Calculated properties

gas-phase dissociative electron attachment e⁻ + PCl2(OEt) → PCl(OEt) + Cl⁻
functional: CCSD(T)//ωB97X-D3(BJ)
remark: not checked against measurements
thermodynamic threshold energy at 0 K: 0.03 eV

Si₃H₈_ad → SiH₃SiH₂SiH₂_ad + H_ad on the (010) facet of ScSi terminated by both Sc and Si (axis lengths c < a < b)
functional: rev-vdW-DF2
remark: not checked against measurements; the program warned about an electronic state
ΔE_rxn (species adsorbed separately): -0.23 eV

bare GaAs(110), Si atom (in C3H9Si; bonded to 3 C, and to As of the surface) of the adsorbed product of the step SiMe3(NMe2) → SiMe3* + NMe2*, coverage 0.74 per nm²
functional: r2SCAN ΔSCF on r2SCAN+rVV10 geometries
remark: its lab check passed, but had no case like this; the product may have lower forms
Si 2p3/2 core-electron binding energy (CEBE) from the adsorbate-free substrate's vacuum level on a scale anchored to one measured line: 105.18 eV

gas-phase reaction MoO(NEtMe)4 → MoO(NEtMe)3 + NEtMe
functional: a collision-limit estimate on PBE0-D3(BJ)
remark: not checked against measurements
log10 of the upper limit to the high-pressure-limit rate constant (s⁻¹) at 200 °C: 6.8
log10 of the upper limit to the high-pressure-limit rate constant (s⁻¹) at 300 °C: 9.3
log10 of the upper limit to the high-pressure-limit rate constant (s⁻¹) at 400 °C: 11.1

CaHg₃ in P6₃/mmc, r2SCAN-optimized geometry
functional: LAK + Boltzmann transport with a constant mean free path
remark: the same calculation in r2SCAN missed its lab check
effective carrier density derived from the magnitude of the averaged Hall coefficient at 295 K: 3.79 ×10²² cm⁻³
Hall mobility per nm of mean free path at 295 K: 1.36 cm²/Vs

diffusion of the Al self-interstitial along the coincidence interface of NiAl(110) with Ru(0001), surface cell ratio 8:15, misorientation 30°, Ru strain ε1 = -0.2%, ε2 = -2.2%
functional: PBEsol
remark: the same calculation in r2SCAN missed its lab check; an idealized interface; the defect's lowest form includes an antisite, and might come apart; may depend on the cell's width
activation energy for migration along [001]: 0.70 eV
activation energy for migration along [11̄0]: 0.66 eV
minimum migration barrier over directions, relative to the bulk value: 0.33 eV
migration barrier in the easiest direction minus the bulk's, plus the segregation energy: -2.70 eV

MoP in P6̄m2, freestanding (0001) thin film (t = 0.48 nm), 3 atomic layers, P-terminated on both sides, T = 300 K, transport along [11̄00]
functional: r2SCAN
remark: not checked against measurements; a lower magnetic state may have been missed
width-normalized ballistic conductance: 7.81 G₀/nm
specific ballistic conductance Gb/A: 1.27 ×10¹⁵ S/m²
(G_bal/A)/(G_bal/A)_bulk: 2.14
σ/σ_bulk in the constant relaxation time approximation with τ = τ_bulk: 1.25

Mg-substituted polar orthorhombic HfO₂ with Mg on 3.12% of cation sites and 1.56% of the O sites vacant to compensate it, (001) thin film, in-plane biaxial strain -1%, one Hf₃₁MgO₆₃ quasirandom supercell, homogeneous ferroelectric switching with the path passing through the tetragonal polymorph
functional: HSE06 on r2SCAN+rVV10 geometries
remark: not checked against measurements
transition-state energy for polarization switching, relative to the initial polar state: 66.9 meV per formula unit

elementary step SiH₂N(C(CH₃)(NCH₃))(CH₃)* → SiH₂* + Me-amd* on NiSi(111) with mixed Ni/Si termination, Me-amd: N,N'-dimethylacetamidinate
functional: harmonic transition-state theory on rev-vdW-DF2
remark: this method missed its lab check on barriers
log10 of the rate constant of the forward reaction in s⁻¹ at 200 °C: 4.6
log10 of the rate constant of the forward reaction in s⁻¹ at 300 °C: 6.3
log10 of the rate constant of the forward reaction in s⁻¹ at 400 °C: 7.5
log10 of the reverse reaction rate per site in s⁻¹ at unit coverages and 300 °C: 4.4

a-InGaZnO₄ (6.9 OH/nm²), surface In atom (bonded to 4 O, and to Cl of the adsorbate; 1.3 Å below the adsorbate-free surface's top heavy atom) beside reacted SiMe3Cl (split into C3H9Si (on O) and Cl (on In)), adsorption density 0.86 nm⁻²
functional: PBEsol ΔSCF on r2SCAN+rVV10 geometries
remark: its lab check passed, but had no case like this; one small patch, and a learned potential made the glass; the surface is metastable, as it has a lower form; other products may be lower
In 3d5/2 relative binding energy (substrate line set to zero): 0.72 eV

gas-phase reaction Hf(MeCp)Me3 → Hf(MeCp)Me2 + Me
functional: r2SCAN-D4//PBE0-D3(BJ)
remark: not checked against measurements
BDE_298: 307.1 kJ mol⁻¹

non-polar orthorhombic (Pbcn) HfO2 with Ta on 6.25% of the cation sites and N on 3.12% of the anion sites, stress-free, one quasi-random Hf30Ta2O62N2 cell
functional: PBEsol
remark: not checked against measurements
shortest cell edge in the pseudocubic setting: 4.897 Å
intermediate pseudocubic lattice parameter: 5.190 Å
longest pseudocubic lattice parameter: 5.715 Å